First-principles data

amorphous oxide with a metal composition of In:Ga:Zn = 1:3:2, Zn atom (bonded to 4 O; 3.86 Å from the defect) at interstitial H (charge -1; as a hydroxyl; nearest metals Zn at 2.6 Å, In at 2.6 Å, In at 2.7 Å, Ga at 3.0 Å and Ga at 3.1 Å) by r2SCAN (remark: such values missed their lab check; a learned potential made the glass; metals trap two of the electrons, and in HSE06 such forms are almost never as stable as charge +1; the sign means little, as η is near 1) -> zinc-67 quadrupolar coupling C_Q 9.6 MHz, EFG asymmetry parameter η 0.97